First-principles data

1. glassy InGaZnO$_{4}$, O atom (bonded to 1 In, 1 Ga and 2 Zn; to 2 In, 1 Ga and 1 Zn without the defect; 2.98 Å from the defect) at interstitial H (charge -1; as H on metal; nearest metals Zn at 1.6 Å, In at 2.0 Å, Zn at 2.5 Å, Zn at 2.5 Å and Ga at 3.0 Å): r²SCAN (remark: such values missed their lab check; a learned potential made the glass; usually not the lowest form at this charge) ¹⁷O NMR quadrupolar coupling parameter C_Q -2.36 MHz, quadrupolar asymmetry 0.63
2. amorphous InZnO_x (In/Zn = 1/3), O atom (bonded to 1 In and 3 Zn; 2.50 Å from the defect) at an O vacancy holding one H (charge -1; as H on metal; the missing O was bonded to 1 In and 3 Zn; nearest metals Zn at 1.5 Å, Zn at 1.8 Å, In at 2.0 Å, Zn at 2.5 Å and Zn at 3.1 Å): LAK on r²SCAN geometries (remark: such values missed their lab check; a learned potential made the glass; it may ionize in a larger cell; metals trap two of the electrons, and in HSE06 such forms are almost never as stable as charge +1) ¹⁷O NMR quadrupolar coupling parameter C_Q 2.40 MHz
3. In-Ga-Zn oxide (amorphous, 10:1:1 metal atomic ratio), O atom (neighbours Ga at 1.88 Å (which has 5 O), In at 2.18 Å (5 O), In at 2.31 Å (7 O); 2.91 Å from the defect) at an O vacancy holding two H (charge 0; as two H on metals; the missing O was bonded to 3 In and 1 Zn; nearest metals In at 2.1 Å, In at 2.2 Å, Zn at 2.3 Å, In at 3.1 Å and In at 3.2 Å): r²SCAN (remark: such values missed their lab check; a learned potential made the glass) ¹⁷O NMR quadrupolar coupling parameter C_Q 3.84 MHz, quadrupolar asymmetry 0.24
4. glassy Ga$_{2}$O$_{3}$, O atom (bonded to 4 Ga; 3.09 Å from the defect) at an O vacancy holding one H (charge -1; as H on metal; the missing O was bonded to 3 Ga; nearest metals Ga at 1.7 Å, Ga at 1.8 Å, Ga at 2.5 Å, Ga at 3.0 Å and Ga at 3.7 Å): HSE06 on r²SCAN geometries (remark: such values missed their lab check; a learned potential made the glass; metals trap two of the electrons, and in HSE06 such forms are almost never as stable as charge +1) ¹⁷O NMR quadrupolar coupling parameter C_Q -3.33 MHz
5. In-Ga-Zn oxide (amorphous, 1:1:4 metal atomic ratio), O atom (bonded to 1 In, 1 Ga and 1 Zn; 3.98 Å from the defect) at an O vacancy (charge 0; the missing O was bonded to 2 In and 2 Zn; nearest metals In at 1.8 Å, In at 2.2 Å, Zn at 2.4 Å, Zn at 3.0 Å and Zn at 3.4 Å): LAK on r²SCAN geometries (remark: such values missed their lab check; a learned potential made the glass; it may ionize in a larger cell) ¹⁷O NMR quadrupolar coupling parameter C_Q 4.68 MHz